a single Ni adatom at a B step (with a triangular microfacet) of Au(111) by transition-state theory on r2SCAN+rVV10 (remark: this method missed its lab check on barriers; the adatom is metastable, as it's lower once it enters or rearranges the surface; the prefactor is assumed, and may be tenfold off) -> rate per path of descending the step by exchange (25 °C) 2.5e+10 s⁻¹, rate per path of descending the step by exchange (100 °C) 5.8e+10 s⁻¹
excess chlorine atom in a-Ti₄₂C₁₇N₄₁, averaged over structural models, ZPE neglected by r2SCAN (remark: not checked against measurements; the glass itself settled at a saddle, which makes this unsure; an unconverged hop may be higher; leaves out a cell with no converged saddle; for H in metallic glasses such barriers are mostly above the measured ones; a learned potential made the glass) -> activation energy of permeation (per atom, from Cl2 gas) 2.97 eV
reaction Ni(CH2CHCH2)(Cp)* → Ni(CH2CHCH)(Cp)* + H* on Ni/Si-terminated NiSi(111) precovered with 4.3 I per nm², supercell area of 1.16 nm² by RPBE//rev-vdW-DF2 (remark: the layer rearranges into a higher form than its reference, and a lower one may exist; any barrier to entering the layer is left out) -> energy of the transition state relative to the gas-phase reactant 1.81 eV
O₂ on the α-cristobalite SiO₂(101) facet with 4.9 NH₂ moieties per nm², not dissociated, surface concentration 0.61E14 cm-2 by r2SCAN+rVV10 (remark: the surface is metastable, as it has a lower form) -> deformation energy of the surface 0.00 eV, deformation energy of the adsorbate 0.00 eV, interaction energy of the deformed adsorbate and surface -0.17 eV, nonlocal dispersion term of the adsorption energy -0.10 eV, zero-point energy change on adsorption 0.02 eV, highest harmonic wavenumber of the adsorbate 1614 cm-1
bare rutile GeO2(110), etch step SOCl2(g) → Cl (on 1 Ge) + SOCl (on 1 Ge and 1 O) (SOCl2 breaking its S-Cl bond), 1.07 nm² cell by HSE06-D3(BJ)//r2SCAN+rVV10 (remark: not checked against measurements; sensitive to the slab's thickness) -> adsorption energy before reaction (negative if bound) -1.08 eV, reaction energy (from the separated reactants to the product) -1.73 eV
OH⁻-induced Si–H bond rupture in SiH(SiH₃)F-H (a molecular model of silicon) in aqueous media, microsolvated by 3 extra waters, 1 mol/L etchant, associative route by ωB97M-V/SMD//B3LYP-D4 (remark: this method missed its lab check) -> Gibbs energy of the first intermediate relative to the separated reactants (adduct, 25 °C) -22.4 kJ/mol, Gibbs energy of the second intermediate relative to the separated reactants (with the bond broken and a new group on the center, 25 °C) 17.2 kJ/mol, Gibbs energy of the product complex relative to the separated reactants (25 °C) -94.8 kJ/mol
SnO₂(110) (rutile, initially clean) + 3.1 HBr(ads) per nm², removal of one surface atom as SnBr4(g), 1.29 nm² supercell by HSE06//r2SCAN+rVV10 (remark: not checked against measurements; an upper bound; sensitive to the slab's thickness) -> removal energy (at the easiest site found, with any ligands taken from the surface) 6.08 eV
dinickel silicide (Ni₂Si) (space group Pnma, #62), Ge diffusion via vacancies, Ni-site species + V_Ni pair, cell setting with b < a < c by r2SCAN (remark: not checked against measurements) -> solute-vacancy binding energy (positive if they attract) 0.34 eV
cleavage of the B–O bond of [BF₃-OSiH₃]⁻ (a cluster model for borosilicate glass) by OH⁻ in water, direct mechanism with no adduct intermediate, 3 additional explicit waters, etchant concentration 1 mol/L by ωB97M-V/SMD//B3LYP-D4 (remark: this method missed its lab check; continuum solvation is poor at so high a charge) -> gas-phase electronic part of the Gibbs energy barrier at 25 °C 407.9 kJ/mol, continuum solvation part of the Gibbs energy barrier at 25 °C -270.4 kJ/mol, zero-point part of the Gibbs energy barrier at 25 °C 1.9 kJ/mol, thermal enthalpy part of the Gibbs energy barrier at 25 °C 1.1 kJ/mol, entropic (-TΔS) part of the Gibbs energy barrier at 25 °C 50.0 kJ/mol
silicon and cerium co-doped HfO₂, antipolar orthorhombic phase (Pbca), at 6.25% and 6.25% of cation sites, respectively, zero pressure, one Hf₂₈Si₂Ce₂O₆₄ SQS by r2SCAN+rVV10 -> volume per cation site 33.19 Å³
surface reaction *HBr → *Br + *H on the Mo(321) surface already carrying 7.2 bromine atoms per nm², supercell area of 1.11 nm² by harmonic transition-state theory on RPBE//rev-vdW-DF2 (remark: the saddle is mainly another motion than the bond's breaking; the reactant is unbound in this method, so this means little) -> log10 of the forward rate constant in s⁻¹ (200 °C) 11.7, log10 of the forward rate constant in s⁻¹ (300 °C) 12.0, log10 of the forward rate constant in s⁻¹ (400 °C) 12.1
the reaction SiH3N(CH3)2* → SiH2N(CH3)2* + H* on Si-terminated IrSi(011) (axes b < a < c) precovered with 7.6 Cl per nm², 1.57 nm² cell by optB88-vdW//rev-vdW-DF2 (remark: the same calculation in rev-vdW-DF2 missed its lab check on clean surfaces' barriers; the layer rearranges into a higher form than its reference, and a lower one may exist; it binds differently on the clean surface; the clean surface's value is doubtful) -> energy of the transition state less that on the clean surface, both relative to the gas 1.41 eV
hydroxylated hexagonal La2O3(0001), with 10.0 OH per nm², reaction O-AlMe(OiPr)* + H2O → O-Al(OH)(OiPr)* + CH4 (co-reactant's ligand exchange; following O-H* + AlMe2(OiPr) → O-AlMe(OiPr)* + CH4; the grafted Al is bonded to one O and one OH of the surface), 1.20 nm² cell by transition-state theory on r2SCAN+rVV10 (remark: this method missed its lab check on barriers) -> log10 of the rate constant of crossing the barrier in s⁻¹ (from the adsorbed state, 300 °C) 3.4, log10 of the rate constant of crossing the barrier in s⁻¹ (from the adsorbed state, 400 °C) 4.7
Al7 N8 Sc1 (space group Cm, #8), Ir_Sc center, ordered alloy, elemental reference states for all atomic chemical potentials by HSE06 (remark: a hybrid suits this metal reservoir poorly; not checked against measurements) -> formation energy with Fermi level in mid gap 7.43 eV, most stable charge with Fermi level in mid gap 0.00 e, formation energy with Fermi level at valence band top (charge +2) 2.95 eV, formation energy with Fermi level at valence band top (charge +1) 4.83 eV, formation energy with Fermi level at valence band top (charge 0) 7.43 eV, formation energy with Fermi level at valence band top (charge -1) 10.74 eV
diamond cubic Si (space group Fd-3m), Au on Si's site next to Ga on Si's site, in its lowest form at each charge by DD-r2SCAN (remark: the spin is unsure) -> transition level above valence band (0/-1) 0.68 eV, pressure coefficient of the transition level's height above the valence band (0/-1) -3 meV/GPa, pressure coefficient of the transition level's depth below the conduction band (0/-1) -14 meV/GPa
rearranged OH-bearing amorphous Al₂O₃ surface at an adsorbed HF coverage of 1.8 nm⁻², 1.11 nm² supercell by r2SCAN+rVV10 (remark: a rebuilt layer, which a real surface needn't reach; one patch of a glass that a learned potential made) -> mean Bader charge before the modification (surface Al bonded to 1 F of the added atoms) 2.58 e, mean Bader charge after the modification (surface Al bonded to 1 F of the added atoms) 2.60 e, mean length of the intact back bonds to O before the modification (surface Al bonded to 1 F of the added atoms) 1.855 Å, mean length of the intact back bonds to O after the modification (surface Al bonded to 1 F of the added atoms) 1.855 Å